- Na3LiHf2O6 (C2/m): r2SCAN shifted to the HSE06 gap long-wavelength limit of the optical refractive index n∞ 1.81, high-frequency dielectric constant ε∞ 3.28, n(589 nm) 1.84, optical birefringence (λ → ∞) 0.067, refractive-index anisotropy at 589 nm 0.072, Abbe's number 47
- thulium nickelate (P2_1/c): r2SCAN+U shifted to the HSE06 gap long-wavelength limit of the optical refractive index n∞ 3.19, high-frequency dielectric constant ε∞ 10.1, n(589 nm) 2.58, optical birefringence (λ → ∞) 0.176, refractive-index anisotropy at 589 nm 0.252, photon energy at which the direct absorption coefficient reaches 1 μm⁻¹ 1.39 eV